Calculated properties

Q: What does harmonic transition-state theory on rev-vdW-DF2 give for adsorbed HCOOH splitting into adsorbed HCO and OH on Ir(111) predosed with 1.9 (Cp) per nm² (1.61 nm² cell) (remark: this method missed its lab check on clean surfaces' barriers; the layer has a lower arrangement that the search missed)?
A: The log10 of the forward rate constant in s⁻¹ (200 °C) is 8.7, the log10 of the forward rate constant in s⁻¹ (300 °C) is 9.2, the log10 of the forward rate constant in s⁻¹ (400 °C) is 9.5 and the log10 of the backward rate constant in s⁻¹ (300 °C, per site at unit coverages) is 9.1.

Q: What does harmonic transition-state theory on r²SCAN+rVV10//rev-vdW-DF2 give for the reaction Ru(CH2CHCHCH2)(PhEt)* → Ru(cyclo[C(CH2CH2)CHCHCHCHCH])(CH2CHCHCH2)* + H* on Ru(10-15) precovered with 1.2 PhEt per nm² (1.69 nm² cell, PhEt: ethylbenzene) (remark: the same calculation in rev-vdW-DF2 missed its lab check on clean surfaces' barriers; an adsorbate's ring lies on the surface, and has nearly left its metal; the barrier may be too high, as the path starts above the reactants' lowest state; may be too fast, as any rise to the separated fragments isn't counted)?
A: The log10 of the forward rate constant in s⁻¹ (200 °C) is 3.3, the log10 of the forward rate constant in s⁻¹ (300 °C) is 4.7 and the log10 of the forward rate constant in s⁻¹ (400 °C) is 5.8.

Q: What does harmonic transition-state theory on RPBE//rev-vdW-DF2 give for the reaction Ni(cyclo[C(CHCH3)CHCHCHCH])* → Ni* + cyclo[C(CHCH3)CHCHCHCH]* on Ni/Si-terminated NiSi(010) (axes b < a < c) (remark: a bond is so stretched that an adsorbate may be little more than its pieces; the barrier may be far too high, as the path may not begin at the reactant's lowest pose; the path may not begin at the reactant's pose)?
A: The log10 of the forward rate constant in s⁻¹ (200 °C) is 3.9, the log10 of the forward rate constant in s⁻¹ (300 °C) is 5.4 and the log10 of the forward rate constant in s⁻¹ (400 °C) is 6.5.

Q: What does harmonic transition-state theory on r²SCAN+rVV10//rev-vdW-DF2 give for *MoO₂I₂ → *MoO₂I + *I on NH*-precovered Mo(321), 12.6 NH* nm⁻² (1.11 nm² cell) (remark: the same calculation in rev-vdW-DF2 missed its lab check on clean surfaces' barriers; it may split as it lands; may be too fast, as any rise to the separated fragments isn't counted)?
A: The log10 of the forward rate constant in s⁻¹ (200 °C) is 7.4, the log10 of the forward rate constant in s⁻¹ (300 °C) is 8.3 and the log10 of the forward rate constant in s⁻¹ (400 °C) is 9.0.

Task: estimate the harmonic transition-state theory on r²SCAN+rVV10//rev-vdW-DF2 result for the reaction Rh(Me-amd)(CO)2* → Rh(Me-amd)(CO)* + CO* on Rh(111) precovered with 1.9 Me-amd per nm² (1.57 nm² cell, Me-amd: N,N'-dimethylacetamidinate) (remark: the same calculation in rev-vdW-DF2 missed its lab check on clean surfaces' barriers; the slab's lower magnetic state isn't used; may be too fast, as any rise to the separated fragments isn't counted).
Answer: log10 of the forward rate constant in s⁻¹ (200 °C) 8.4, log10 of the forward rate constant in s⁻¹ (300 °C) 9.5, log10 of the forward rate constant in s⁻¹ (400 °C) 10.2 and log10 of the reaction probability per collision from the gas (300 °C, if the layer doesn't block it) 0.0

Task: estimate the harmonic transition-state theory on optB88-vdW//rev-vdW-DF2 result for loss of one Cl atom from adsorbed SiClI₃ to the surface, forming SiI₃* and Cl*, on Si-terminated Mo₅Si₃(110) (remark: the same calculation in rev-vdW-DF2 missed its lab check on barriers).
Answer: log10 of the forward rate constant in s⁻¹ (200 °C) 6.8, log10 of the forward rate constant in s⁻¹ (300 °C) 7.9, log10 of the forward rate constant in s⁻¹ (400 °C) 8.6, log10 of the backward rate constant in s⁻¹ (300 °C, per site at unit coverages) 4.9 and log10 of the reaction probability per collision from the gas (300 °C) 0.0

Q: What does harmonic transition-state theory on r²SCAN+rVV10//rev-vdW-DF2 give for the conversion of MoI₄* and H* into MoI₃* and HI* over the silicon-terminated (101̄1) facet of hexagonal MoSi₂ (remark: the same calculation in rev-vdW-DF2 missed its lab check on barriers; the surface itself rearranges; the path's real top is probably higher; only an estimate, as no saddle converged; further bonds break past the saddle)?
A: The log10 of the forward rate constant in s⁻¹ (200 °C, per site at unit coverages) is 0.2, the log10 of the forward rate constant in s⁻¹ (300 °C, per site at unit coverages) is 2.6, the log10 of the forward rate constant in s⁻¹ (400 °C, per site at unit coverages) is 4.3 and the log10 of the backward rate constant in s⁻¹ (300 °C, per site at unit coverages) is 12.0.

Q: What does harmonic transition-state theory on optB88-vdW//rev-vdW-DF2 give for the reaction Al(EtCp)* → Al* + (EtCp)* on Al/Ru-terminated RuAl(110) (remark: the same calculation in rev-vdW-DF2 missed its lab check on barriers; the barrier may be too low, as DFT didn't follow the whole path; DFT didn't follow the whole path)?
A: The log10 of the forward rate constant in s⁻¹ (200 °C) is 7.1, the log10 of the forward rate constant in s⁻¹ (300 °C) is 8.0, the log10 of the forward rate constant in s⁻¹ (400 °C) is 8.7, the log10 of the backward rate constant in s⁻¹ (300 °C, per site at unit coverages) is 7.7 and the log10 of the reaction probability per collision from the gas (300 °C) is 0.0.

Q: What does harmonic transition-state theory on RPBE//rev-vdW-DF2 give for the reaction CH3CHCHC* → CH2CHCHC* + H* on Al/Cu-terminated θ-CuAl2(101)?
A: The log10 of the forward rate constant in s⁻¹ (200 °C) is 0.0, the log10 of the forward rate constant in s⁻¹ (300 °C) is 2.2 and the log10 of the forward rate constant in s⁻¹ (400 °C) is 3.8.

Q: What does harmonic transition-state theory on r²SCAN+rVV10//rev-vdW-DF2 give for the reaction Ti(C6H6)* → Ti(cyclo[CCHCHCHCHCH])* + H* on Si/Ti-terminated Ti5Si3(0001) (remark: the same calculation in rev-vdW-DF2 missed its lab check on barriers; run without spin, with rev-vdW-DF2's change with spin added; the program warned about an electronic state)?
A: The log10 of the forward rate constant in s⁻¹ (200 °C) is 5.4, the log10 of the forward rate constant in s⁻¹ (300 °C) is 6.8, the log10 of the forward rate constant in s⁻¹ (400 °C) is 7.8 and the log10 of the backward rate constant in s⁻¹ (300 °C, per site at unit coverages) is -0.4.